Calculated properties

orthorhombic Co10VTa5 (Immm, #71) (-1.5% biaxial strain in the (001) plane) was studied in HSE06 hybrid DFT, where its mean density of states in a window of roughly ±0.4 eV centred on E_F equals 0.332 states/eV per atom, its spin polarization near E_F equals 32.40 % and its maximum spin magnetic moment on a single atom equals 1.344 μB. monoclinic Cs2Te5 (C2/m, #12) was studied in SCAN, where its theoretical lowest direct band-gap energy E_dir equals 0.950 eV. tetragonal CdFe2Mn (P4/mmm, #123) was studied in r2SCAN meta-GGA, where its net magnetization equals 2.33 μ_B/atom. Within HSE12, Mo16AgAu (C2/m) (+1.6% uniaxial strain along [100]) is found to have a theoretical band gap of 0.00 eV.